Computed values

## CuTcCl6 in #12
r2SCAN+U+rVV10 results
net magnetization: 0.0 Bohr magnetons per atom

## KNaMnSe3 in #2
r2SCAN+rVV10 results
net magnetization: 0.5 Bohr magnetons per atom

## HfCo4Sn in #216
DFT (r2SCAN) results
net magnetization: 1.0 Bohr magnetons per atom

## Han blue in #130
DFT (r2SCAN) results
net magnetization: 0.1 Bohr magnetons per atom

## EuRh2As2 in #139
DFT (r2SCAN) results
net magnetization: 0.0 Bohr magnetons per atom

## MnCrNbTe4 in #8
DFT (r2SCAN) results
net magnetization: 0.0 Bohr magnetons per atom

## Sc3I7Br in #156
r2SCAN+rVV10 results
net magnetization: 0.1 Bohr magnetons per atom

## Fe3OF5 in #6
r2SCAN+U results
net magnetization: 0.0 Bohr magnetons per atom